Computed values

HSE06 predicts that C on O's site next to Sn on Si's site in α-quartz SiO2 (P3221) (charge +1, spin 1/2, about C1 symmetry, nucleus: O with 1 C at 1.42 Å, 1 Si at 1.70 Å and 1 Sn at 2.30 Å, part of the defect, 1.42 Å from the atom with the most spin) (remark: this charge is never the stable one) has a ¹⁷O Fermi contact term of -1.07 MHz, an anisotropic part b of the ¹⁷O hyperfine interaction (A∥ = a<sub>iso</sub> + 2b) of -9.63 MHz, a C<sub>Q</sub>(¹⁷O) of -8.72 MHz, an EFG asymmetry (V<sub>xx</sub> − V<sub>yy</sub>)/V<sub>zz</sub> of 0.62, a ∫(ρ↑ − ρ↓) dV over the atom's Voronoi cell of 0.056 electrons and a l = 1 component of the spin population in the atom's PAW sphere of 0.029 electrons.